Computed values

We ran DFT-LDA on the (001) surface of orthorhombic CoAs (Pnma) (5.9 Å film) and found that its work function is 5.0 eV.